DFT results

formula  space group  case  method  remark  result
chalcopyrite-type SnZnP2  -  mobile holes (h⁺)  HSE06 + SOC  -  maximum PF/τ at 300 K 14 ×10¹⁰ W/(m K² s); maximum PF/τ at 600 K 42 ×10¹⁰ W/(m K² s); maximum PF/τ at 900 K 74 ×10¹⁰ W/(m K² s)
CuN3  I4_1/amd  mobile holes (h⁺)  HSE06 + SOC  -  maximum PF/τ at 600 K with a Seebeck coefficient of at least 100 μV/K in magnitude 22 ×10¹⁰ W/(m K² s)
ordered Mg0.25Cd0.75Se  P-43m  conduction electrons  r²SCAN + SOC  -  maximum PF/τ at 300 K 1.5 ×10¹⁰ W/(m K² s); maximum PF/τ at 600 K 4.1 ×10¹⁰ W/(m K² s); maximum PF/τ at 900 K 7.3 ×10¹⁰ W/(m K² s)
TiSrGe2O7  C2  conduction electrons  HSE06 + SOC  The electrons are so heavy that they may hop rather than move in bands, which the calculation assumes  maximum PF/τ at 300 K 11 ×10¹⁰ W/(m K² s); maximum PF/τ at 600 K 8.8 ×10¹⁰ W/(m K² s); maximum PF/τ at 900 K 7.2 ×10¹⁰ W/(m K² s)
ordered Ga0.5Al0.5Te  P-6m2  conduction electrons  HSE06 + SOC  -  maximum PF/τ at 300 K 9.8 ×10¹⁰ W/(m K² s); maximum PF/τ at 600 K 23 ×10¹⁰ W/(m K² s); maximum PF/τ at 900 K 48 ×10¹⁰ W/(m K² s)
scheelite-type MoCaO4  I4_1/a  conduction electrons  r²SCAN + SOC  -  maximum PF/τ at 300 K 6.6 ×10¹⁰ W/(m K² s); maximum PF/τ at 600 K 13 ×10¹⁰ W/(m K² s); maximum PF/τ at 900 K 16 ×10¹⁰ W/(m K² s)
Bi4Ca3Ba2  P2_1/c  mobile holes (h⁺)  HSE06 + SOC  -  maximum PF/τ at 300 K 6.9 ×10¹⁰ W/(m K² s); maximum PF/τ at 600 K 12 ×10¹⁰ W/(m K² s); maximum PF/τ at 900 K 14 ×10¹⁰ W/(m K² s)
Gd2S3-type Y2O3  -  conduction electrons  r²SCAN + SOC  -  maximum PF/τ at 300 K 3.5 ×10¹⁰ W/(m K² s); maximum PF/τ at 600 K 9.6 ×10¹⁰ W/(m K² s); maximum PF/τ at 900 K 16 ×10¹⁰ W/(m K² s)
HfSiO4  I41/amd  electrons  r²SCAN + SOC  -  maximum PF/τ at 300 K 37 ×10¹⁰ W/(m K² s); maximum PF/τ at 600 K 57 ×10¹⁰ W/(m K² s); maximum PF/τ at 900 K 62 ×10¹⁰ W/(m K² s)
CaSi7N10  Pc  mobile holes (h⁺)  HSE06 + SOC  -  maximum PF/τ at 300 K 8.6 ×10¹⁰ W/(m K² s); maximum PF/τ at 600 K 12 ×10¹⁰ W/(m K² s); maximum PF/τ at 900 K 15 ×10¹⁰ W/(m K² s)
CuPt-ordered In0.5Ga0.5As  -  mobile holes (h⁺)  HSE06 + SOC  -  maximum PF/τ at 300 K with a Seebeck coefficient of at least 100 μV/K in magnitude 4.9 ×10¹⁰ W/(m K² s); maximum PF/τ at 600 K with a Seebeck coefficient of at least 100 μV/K in magnitude 20 ×10¹⁰ W/(m K² s)
YSbS3  P2_1/m  mobile holes (h⁺)  r²SCAN + SOC  The undoped crystal's own electrons and holes change the coefficient by 10 μV/K or more up to 10¹⁸ per cm³ at 900 K, and the second set's often at heavier doping and lower temperature too. Those values hang on the gap, and on giving electrons and holes the same relaxation time. r2SCAN usually makes a gap too narrow. HSE06 gives these bands a gap of 1.36 eV  maximum PF/τ at 300 K 7.7 ×10¹⁰ W/(m K² s); maximum PF/τ at 600 K 18 ×10¹⁰ W/(m K² s); maximum PF/τ at 900 K 27 ×10¹⁰ W/(m K² s)
CuInSiTe4  I-4  holes  r²SCAN + SOC  The undoped crystal's own electrons and holes change the coefficient by 10 μV/K or more up to 10¹⁸ per cm³ at 900 K, and the second set's often at heavier doping and lower temperature too. Those values hang on the gap, and on giving electrons and holes the same relaxation time. r2SCAN usually makes a gap too narrow. HSE06 gives these bands a gap of 1.51 eV  maximum PF/τ at 300 K with a Seebeck coefficient of at least 100 μV/K in magnitude 6.0 ×10¹⁰ W/(m K² s)
Ag2GeSe2S  Cmc2_1  conduction electrons  HSE06 + SOC  -  maximum PF/τ at 300 K 1.6 ×10¹⁰ W/(m K² s); maximum PF/τ at 600 K 4.2 ×10¹⁰ W/(m K² s); maximum PF/τ at 900 K 7.3 ×10¹⁰ W/(m K² s)
HoB2C2  P4/mbm  conduction electrons  r²SCAN + SOC  The undoped crystal's own electrons and holes change the coefficient by 10 μV/K or more up to 10²⁰ per cm³ at 300 K, up to 10²¹ at 600 K and up to 10²¹ at 900 K, and the second set's often at heavier doping and lower temperature too. Those values hang on the overlap, and on giving electrons and holes the same relaxation time. r2SCAN can close a real gap. In the DFT code and without spin-orbit coupling, HSE06 gives these bands no gap  maximum PF/τ at 300 K 1.4 ×10¹⁰ W/(m K² s); maximum PF/τ at 600 K 5.5 ×10¹⁰ W/(m K² s); maximum PF/τ at 900 K 10 ×10¹⁰ W/(m K² s)
Al2CTe  I-42d  mobile holes (h⁺)  r²SCAN + SOC  The undoped crystal's own electrons and holes change the coefficient by 10 μV/K or more up to 10¹⁸ per cm³ at 900 K, and the second set's often at heavier doping and lower temperature too. Those values hang on the gap, and on giving electrons and holes the same relaxation time. r2SCAN usually makes a gap too narrow. HSE06 gives these bands a gap of 1.26 eV  maximum PF/τ at 300 K 20 ×10¹⁰ W/(m K² s); maximum PF/τ at 600 K 51 ×10¹⁰ W/(m K² s); maximum PF/τ at 900 K 77 ×10¹⁰ W/(m K² s)